Simulation summary

orthorhombic intermetallic TaPt6Ga (No. 65); MACE-MPA-0 (machine-learned potential); isotropic aggregate VS: 2.077 km/s; θD from elastic constants: 278.5 K
orthorhombic intermetallic CoAgCu2 (No. 25); GGA-PBEsol; volume per atom: 13 Å³ per atom
orthorhombic germanium telluride (No. 51); r2SCAN+rVV10; heat of formation: 0.0 eV per atom [observed: GeTe (R3m): formation enthalpy -7.8 kcal/mol (298 K)]
monoclinic intermetallic La2Pd4Pt2Al (No. 12); HSE; theoretical band gap: 0.0 eV
KGaBr6 (P1); EV93; theoretical minimum direct band gap: 2.432 eV
BiInF6 (R-3); sX-LDA (remark: doubtful: it relaxed to a cell whose proportions differ from the given one's by over 8%); electron effective mass m*: 0.59 m0
orthorhombic hafnium vanadium carbide (HfV2C2) (No. 71); GGA-PBEsol; D(E) averaged from about 0.2 eV below to about 0.2 eV above EF: 0.341 states/eV per atom
wurtzite-derived zinc silicon nitride; mBJ; hole eff. mass (directional harmonic avg.): 1.351 m0